First-principles data

| Formula | System | Theory | Remark | ΔE for moving the solute from its most stable bulk Rh site to the segregation site (negative = downhill) [eV] |
|---|---|---|---|---|
| Ru atom migration along the coincidence-matched Rh(111)/TiN(111) heterointerface with Ti-terminated TiN | 16:13 surface unit cells, twist angle 13.9°, in-plane strain in TiN of -0.4% and -0.4% | RPBE | the same calculation in r2SCAN missed its lab check; an idealized interface; metastable, as the host can rebuild around the defect; not relaxed in its magnetic state | 0.08 |